Calculated properties

FrMnF4 (space group P4/n); r²SCAN+U; net moment: 0.7 μB/atom
BaIr3Zn2 (space group P6/mmm); r²SCAN; net moment: 0.1 μB/atom